WTe2 (R3m), +1.5% biaxial strain in the (0001) plane by rev-vdW-DF2 -> computed VBM–CBM gap 0.67 eV; vs lab value: WTe2 (1T', 6-layer polytype): band gap = 0.06 eV (quantum spin Hall monolayer on bilayer graphene/6H-SiC, ARPES)
WTiZr2S8 (C2/m) by DFT-PBEsol -> shear sound speed (polycrystalline) 2.605 km/s, ΘD (elastic) 316.6 K
Be4Cd2OSTe4 (No. 5) by AK13 -> mean electronic dielectric constant ε∞ 6.180, n_avg (long-wavelength limit, mean over directions) 2.486
PtS6VZr (No. 156) by HSEsol -> net spin moment 0.12 Bohr magnetons per atom